{"compound": "CaNi3(P2O7)2", "space_group": "P2_1/c", "system": "temp. 600 K", "method": "r2SCAN+U", "frequency below which heat is carried in 100 nm grains (50%) [cm-1]": 74, "frequency below which heat is carried in 100 nm grains (90%) [cm-1]": 222}
{"compound": "Sc6TeO12", "space_group": "R-3", "system": "temp. 600 K", "method": "r2SCAN", "frequency below which heat is carried in 100 nm grains (50%) [cm-1]": 92, "frequency below which heat is carried in 100 nm grains (90%) [cm-1]": 331}